## clean w-ZnO(10-10), ligand transfer O* + Hacac → O-H* + acac*, which hands acac to a top Zn atom (originally bonded to 3 O), A = 1.34 nm² per surface cell
r2SCAN+rVV10 results
remark: not checked against measurements
adsorption energy before reaction (negative if bound): -1.56 eV
reaction energy (from the separated reactants to the product): -2.01 eV
reaction energy (from the separated reactants to the product, in the surface's lowest form found): -2.41 eV